Computed values

r2SCAN meta-GGA predicts that the (101) surface of Ag4Bi2O5 (space group Pnna) has a surface formation energy of 0.3 J/m2.
r2SCAN meta-GGA predicts that monoclinic Mg5ZnO6 (space group C2/m) has a calculated E_g (direct) of 4.84 eV.
r2SCAN meta-GGA gives tetragonal Cu3NbSe4 (space group I-42m) (elements: metals) a ΔE for the lowest-energy site swap of two unlike atoms of 2.29 eV.
HSE06 hybrid DFT gives cubic Sr16Al24O48TeSe3 (space group F-43m) a calculated VBM–CBM gap of 3.9 eV.
r2SCAN meta-GGA gives the hexagonal ErAgSn (0001) surface (space group P6_3mc) a surface formation energy of 1.4 J/m2.
HSE06 hybrid DFT predicts that hexagonal AgCuGa2O4 (space group P-6m2) has a calculated VBM–CBM gap of 1.6 eV.
r2SCAN meta-GGA predicts that the monoclinic Ba2Sn3S8 (31-1) surface (space group C2/m) has an ionization potential of 5.9 eV.
DFT (PBEsol) gives cubic Ca3Pt2Ga (space group Fd-3m) a heat of formation of -0.7 eV per atom.
r2SCAN meta-GGA predicts that orthorhombic Mg2PtSn (space group Pbca) (spin-unpolarized) has a mass density of 7.70 g cm⁻³, a cohesive energy of 3.70 eV per atom and a DOS at the Fermi level of 0.311 per eV per atom.
r2SCAN meta-GGA predicts that tetragonal Li3Ce4O4S4 (space group I-42m) has an average volume per atom of 17 Å^3/atom.
DD-RSH-CAM with spin-orbit coupling predicts that rhombohedral MgHfO3 (space group R-3) has a calculated VBM–CBM gap of 8.3 eV.
r2SCAN meta-GGA gives orthorhombic Sc4As3S (space group Cmmm) an average volume per atom of 20 Å^3/atom.
r2SCAN meta-GGA gives the (112) surface of Lu2MnCo2 (space group Immm) an E_vac − E_F of 3.6 eV.
the study of doping limits (r2SCAN, against HSE06's band edges) gives AgCO2 (space group P21/c) an n-type doping limit (E_CBM − E_F) of 1.73 eV.
r2SCAN meta-GGA gives the monoclinic ordered Mg0.25Zn0.75O (11-1) surface (space group Cm) a surface formation energy of 1.2 J/m2.
the study of a defect (r2SCAN, against HSE06's band edges) predicts that the Se_{i} defect in orthorhombic Bi2MoO6 (space group Aea2) has an E_f(defect) at E_F = (E_V + E_C)/2 for the most favorable chemical potentials of 2.49 eV and an interstitial E_f at E_F = E_g/2 (elemental chemical potential) of 2.49 eV.
r2SCAN meta-GGA gives the V_{O}⁰ defect in tetragonal Ba2TaO4 (space group I4/mmm) (O-rich conditions) a ΔE_f of 5.9 eV.
r2SCAN meta-GGA predicts that the rhombohedral CuAu31S16 (11-20) surface (space group R-3m) (remark: perhaps lowered by a distortion) has a surface formation energy of 0.5 J/m2.
vdW-DF3-opt2 predicts that trigonal Tl2SnAs2Se6 (space group P-3) has an average volume per atom of 29 Å^3/atom.
r2SCAN meta-GGA predicts that the orthorhombic Sr3Tl2Sn (010) surface (space group Cmmm) (remark: on (010), N next to Sr, H to Sr and Tl) has a r2SCAN activation energy for dissociation of adsorbed NH3 of 1.11 eV, a dissociative adsorption barrier of gas-phase NH3 (r2SCAN) of 0.42 eV, an E_FS(NH3 dissociation, adjacent fragments, r²SCAN) of -0.71 eV and a r2SCAN transition-state energy for NH3 dissociation of 0.423 eV.
the study of adsorption in HSE06 (starting from r2SCAN's structures) predicts that the rhombohedral Mg3Pt4Ga (10-11) surface (space group R3) (remark: on one of two sides that nearly tie) has a DFT-HSE06 adsorption energy of atomic hydrogen of -0.55 eV and a difference in adsorption energy (H minus CO) at the HSE06 level of 1.09 eV.
r2SCAN+rVV10 predicts that the (21-30) surface of YInO3 (space group P63cm) has a surface formation energy of 1.4 J/m2.
r2SCAN meta-GGA predicts that tetragonal Zr3Ir5Be2 (space group P4/mbm) has a heat of formation of -1.0 eV per atom.
the study of a defect in DD-RSH-CAM (with r2SCAN's lattice and size correction) predicts that the N_{O} defect in beta-Ga2O3 (space group C2/m) has an E_C − E_D (DD-RSH-CAM) of 3.16 eV, a DD-RSH-CAM acceptor transition level of the defect relative to the valence band maximum of 4.32 eV and a min(E_T − E_V, E_C − E_T) for the deepest defect level in DD-RSH-CAM of 2.57 eV.
r2SCAN, against HSE06's band edges gives interstitial F in LuAlO3 (space group Pnma) an E_C − E_D of 5.09 eV, an ionization energy of the deepest defect level, measured from the nearer band edge of 2.66 eV and an acceptor transition level relative to the valence band maximum of 2.66 eV.
r2SCAN+rVV10 predicts that Hg8Zn3ReTe12 (space group P1) has a mass density of 7.50 g cm⁻³, an energy above the convex hull of competing phases of 137 meV per atom, a cohesive energy of 2.16 eV per atom and a DOS at the Fermi level of 0.14 per eV per atom.
r2SCAN meta-GGA predicts that trigonal Ta3C2 (space group P-3m1) has a net spin moment of 0.0 μ_B/atom.
RPBE gives the (100) surface of PtSe4 (space group P21/c) a RPBE-calculated oxygen adsorption energy ΔE_O* of 2.02 eV, an adsorption energy of CO calculated with the RPBE functional of -0.02 eV and a RPBE-calculated ΔE_ads(O) − ΔE_ads(CO) of 2.03 eV.
r2SCAN+rVV10 predicts that La6Sn3O2 (space group Cmmm) has an average volume per atom of 30 Å^3/atom.
G0W0 with spin-orbit coupling gives hexagonal Ca3AsP2 (space group P-62m) a calculated VBM–CBM gap of 1.2 eV.
DFT (PBEsol) predicts that the orthorhombic CaTi2SnO6 (010) surface (space group Amm2) has a surface formation energy of 0.9 J/m2.
r2SCAN meta-GGA predicts that Ag2CdSiS4 (space group I-42m) has a mass density of 4.51 g cm⁻³, an energy above the convex hull of competing phases of 14 meV per atom and a cohesive energy of 3.47 eV per atom.